Computed values

Crystal & Space group & Case & Theory & Remark & Result & expt. \\
\hline
orthorhombic Sr$_2$Rh$_3$Sb$_4$ & #69 & - & MACE-MPA-0 (machine-learned potential) & - & mean atomic volume 24.9 A^3/atom & - \\
hexagonal Mg$_3$Ru$_3$Ga$_2$B & #189 & neutral B antisite on the Ru site, 27-atom supercell & r2SCAN meta-GGA & - & largest displacement of a host atom 0.338 angstrom & - \\
TiNbO4 & Cm & neutral Nb vacancy (site 2 of 3), 36-atom cell, from the pure elements & DFT-LDA & doubtful: it includes the strain energy of another functional's geometry & E$_{form}$ 3.25 eV & - \\
Sn6SiO8 & F-43m & - & MACE-MPA-0 (machine-learned potential) & - & ΔH$_f$ -1.74 eV/atom & - \\
tetragonal NbVCu$_2$Ge$_4$ & #99 & - & r2SCAN meta-GGA & - & cell parameter a 3.638 angstrom; unit-cell edge length c 8.790 angstrom & - \\
monoclinic Ca$_3$Cu$_2$Al$_7$ & #12 & (100) face, film thickness 9.0 Å & HSE06 hybrid DFT & doubtful: it includes the strain energy of another functional's geometry & surface energy per unit area 1.01 J m⁻² & - \\
L12 CrPt$_3$ & #221 & (311) face, film thickness 4.7 Å & PBEsol+DMFT & - & long-time d-shell moment in the paramagnet (maximum over sites) 3.542 Bohr magnetons; largest instantaneous d-shell magnetic moment 3.769 Bohr magnetons & - \\
MgSn7O8 & Amm2 & - & DFT-LDA & - & CBM effective mass 0.47 m₀ & - \\
hexagonal NbMo$_3$Co$_3$ & #187 & - & PET-OMat-S (machine-learned potential) & - & shear modulus (VRH average) 115.2 GPa; Young's modulus (Voigt–Reuss–Hill average) 295.0 GPa; highest phonon frequency at q = 0 for the cell used in the calculation 334.2 cm-1; alloy formation enthalpy from the P6/mmm parent compounds Mo$_4$Co$_3$ and Nb$_4$Co$_3$ -16.45 meV per atom; Poisson's ratio (Hill) 0.281; speed of sound (longitudinal, polycrystalline) 6.246 km/s & - \\
Mg4IrCu & P4/mmm & - & GGA-PBEsol & - & ΔH$_f$ -0.14 eV/atom & - \\
tetragonal BaTa$_2$O$_6$ & #123 & neutral O vacancy (6-fold site), 36-atom supercell & DD-r2SCANH & doubtful: the moment doesn't fit the electron count, so bands are partly filled on this k-mesh & calculated largest gap near E$_F$ 2.776 eV; calculated energy of the lowest unoccupied state relative to the highest occupied state 0.000 eV; net spin magnetisation per cell 1 Bohr magnetons; max. atomic spin moment m$_s$ 0.068 Bohr magnetons & undoped BaTa2O6 (orthorhombic): band gap = 4.1 eV \\
rhombohedral LaPdAg$_2$In$_4$ & #166 & - & OFR2 & doubtful: it includes the strain energy of another functional's geometry & ΔH$_f$ -0.35 eV/atom & - \\